First-principles data

When an intact Si-O bond near the interface of nitrided SiO2 on Si(001) (0.9 Å into the amorphous SiO2 from interface 1, total charge 0, reaction: among the atoms of Si-O + H2O, a step that breaks O-H and forms Si-O and O-H) is calculated with HSE06 (remark: one path at one site in one model; a more direct path may be much lower; a higher saddle may be missing; not checked against measurements), the TS energy referenced to the separated reactants, neutral site and gas-phase H2O is 2.09 eV.
When the reaction NH3(g) → NH2* + H* (dissociative adsorption; NH2 goes to the Ge atom and H to the Sn atom) at neighbouring atoms of two dimers in one row (bare Ge and bare Sn) on clean Ge(001)-2×1 (2.56 nm² cell) is calculated with transition-state theory on HSE06-D3(BJ)//r2SCAN+rVV10 (remark: r2SCAN+rVV10 missed its lab check on barriers), the common logarithm of the barrier-crossing frequency per free site, in s⁻¹, from the gas at 1 Torr and 300 °C is -1.8, the common logarithm of the barrier-crossing frequency per free site, in s⁻¹, from the gas at 1 Torr and 400 °C is -1.2, the common logarithm of the barrier-crossing frequency per free site, in s⁻¹, from the gas at 1 Torr and 500 °C is -0.8, the log10 k (s⁻¹) for barrier crossing from the adsorbed state, 300 °C is -0.9, the log10 k (s⁻¹) for barrier crossing from the adsorbed state, 400 °C is 1.1 and the log10 k (s⁻¹) for barrier crossing from the adsorbed state, 500 °C is 2.5.